Cd2 Mg2 S5 Se1 Zn2 [No. 1] by DFT-PBEsol => highest zone-centre vibration of the computed cell 350.4 cm⁻¹, energy of mixing from MgCdZnSe3 and MgCdZnS3 in the Cm structure -0.605 meV/atom, hole mass (harmonic mean over directions) 0.435 m_e
Ca2 F6 Hg1 [No. 71] by DFT (LDA) (remark: doubtful) => hole mass (harmonic mean over directions) 3.107 m_e
Cu1 In1 Pt1 Ti1 [No. 216] by AM05 => energy of formation -0.48 eV/atom
Cu1 Ge2 Sb3 [No. 44] by DFT-HSE06 => energy of formation 0.05 eV/atom
MgHfZn [P4/nmm] by N12 => elastic constant C33 97.59 GPa, elastic constant C44 76.08 GPa, Poisson's ratio (Hill average) 0.265, longitudinal speed of sound in a polycrystal 4.070 km/s, transverse speed of sound in a polycrystal 2.302 km/s, elastic Debye temperature 286.8 K
HfTiNb8 [Cmmm], +1.5% biaxial strain in the (010) plane by DFT-HSE06 => volume 18.4 Å³/atom
BaBr3 [P-1] by DFT-PBEsol => lowest optical phonon at the zone centre (negative if imaginary) 42.26 cm⁻¹, mean electronic relative permittivity 3.979, long-wavelength refractive index (mean over directions) 1.995
Rb1 S2 Sc1 [No. 194] by DD-RSH-CAM+SOC => calculated smallest direct gap 4.407 eV
Ni3 O6 Pt1 [No. 146] by BLYP+U => largest spin moment on one atom 1.796 μB
KNaIn2Br4 [P2/m] by DFT-PBEsol (remark: without LO-TO splitting) => top optical phonon 141 cm-1
Au1 Nb2 Pt1 [No. 65] by OFR2 => energy of formation -0.40 eV/atom
O3 Ra1 Ti1 [No. 221] by r2SCAN+D3(BJ) => volume 13.2 Å³/atom
Ga1 In1 S1 Te1 [No. 6], +2% biaxial strain in the (001) plane, other dimensions held by DFT-PBEsol => calculated smallest direct gap 1.144 eV
CaPtPb2O6 [Cmmm] by DFT-HSE06 => energy of formation -1.23 eV/atom
InAl3P2As2 [R3m] by DD-PBE0 => calculated band gap 1.95 eV
Pb3 Se2 Te3 Zn2 [No. 160], on the lattice of Hg3Zn2Se2Te3 by PBE0 => calculated smallest direct gap 1.687 eV